Calculated properties

| formula | method | result |
|---|---|---|
| W on Se's site beside a vacancy of Se across the layer in free-standing monolayer 2H-WSe2 | HSE06 hybrid DFT | equilibrium charge state at midgap 0.00 e; highest thermodynamically stable charge state 1 e; lowest stable charge state -1 e |
| N2-for-S substitution in a suspended 2H-WS2 monolayer | r2SCAN+rVV10 | equilibrium charge state at midgap 0.00 e |
| Ru-for-S substitution in a freestanding 2H-phase MoS2 monolayer | r2SCAN+rVV10 | equilibrium charge state at midgap 0.00 e |